First-principles data

compound & method & remark & result \\
\hline
cyclo[C(CHC)CHCCHCHCH]* + * → cyclo[C(CHC)CCCHCHCH]* + H* over Ru(10$\bar{1}$1) & harmonic transition-state theory on r2SCAN+rVV10//rev-vdW-DF2 & the same calculation in rev-vdW-DF2 missed its lab check on barriers & decadic logarithm of the forward rate coefficient in s⁻¹ at 200 °C 7.5; decadic logarithm of the forward rate coefficient in s⁻¹ at 300 °C 8.5; decadic logarithm of the forward rate coefficient in s⁻¹ at 400 °C 9.3; log10 of the backward rate constant in site⁻¹ s⁻¹ at 300 °C and unit coverages 5.2 \\
the reaction Mo(CH2CHCH2)Cp(CO)2* → MoCp(CO)2* + CH2CHCH2* on Mo(321) & harmonic transition-state theory on optB88-vdW//rev-vdW-DF2 & the same calculation in rev-vdW-DF2 missed its lab check on barriers; the barrier may be far too high, as the path may not begin at the reactant's lowest pose; no saddle was found on the path & decadic logarithm of the forward rate coefficient in s⁻¹ at 200 °C 4.8; decadic logarithm of the forward rate coefficient in s⁻¹ at 300 °C 6.4; decadic logarithm of the forward rate coefficient in s⁻¹ at 400 °C 7.6; log10 of the backward rate constant in site⁻¹ s⁻¹ at 300 °C and unit coverages -5.1; log10 γ at 300 °C, γ = reaction probability per gas-surface collision 0.0 \\
CHOH(a) → CH(a) + OH(a) on the iridium (111) surface & harmonic transition-state theory on r2SCAN+rVV10//rev-vdW-DF2 & the same calculation in rev-vdW-DF2 missed its lab check on barriers & decadic logarithm of the forward rate coefficient in s⁻¹ at 200 °C 6.9; decadic logarithm of the forward rate coefficient in s⁻¹ at 300 °C 7.8; decadic logarithm of the forward rate coefficient in s⁻¹ at 400 °C 8.5; log10 of the backward rate constant in site⁻¹ s⁻¹ at 300 °C and unit coverages 4.2 \\
decomposition of surface-bound CH$_{3}$CH$_{2}$CH$_{2}$CH to surface-bound CH$_{3}$CH$_{2}$CH$_{2}$C and hydrogen adatom on Rh(211) & harmonic transition-state theory on r2SCAN+rVV10//rev-vdW-DF2 & the same calculation in rev-vdW-DF2 missed its lab check on barriers; the slab's lower magnetic state isn't used & decadic logarithm of the forward rate coefficient in s⁻¹ at 200 °C 11.8; decadic logarithm of the forward rate coefficient in s⁻¹ at 300 °C 11.9; decadic logarithm of the forward rate coefficient in s⁻¹ at 400 °C 12.0; log10 of the backward rate constant in site⁻¹ s⁻¹ at 300 °C and unit coverages 4.4 \\